Calculated properties

crystal; space group; case; method; result
Sr2Cu2Cr2TeS5; Pm; same cell size and shape as Ba2Cu2Cr2TeS5; PBEsol+DMFT; "maximum PM-phase persistent d-shell moment 3.260 μB; largest unscreened (instantaneous) d-shell local moment 3.454 μB"
Fe2Ir4Pt3; C2/m; same cell size and shape as Fe2Ir4Ni3; PBEsol+DMFT; "maximum PM-phase persistent d-shell moment 1.218 μB; largest unscreened (instantaneous) d-shell local moment 2.091 μB; mass enhancement m*/m 1.874"
Mo6Ni7; R-3m; -; PBEsol+DMFT; "maximum PM-phase persistent d-shell moment 0.172 μB; largest unscreened (instantaneous) d-shell local moment 1.802 μB; mass enhancement m*/m 1.340"
RhNi3Cu4; I4/mmm; P = 15 GPa; PBEsol+DMFT; "maximum PM-phase persistent d-shell moment 0.325 μB; largest unscreened (instantaneous) d-shell local moment 1.128 μB; mass enhancement m*/m 1.753"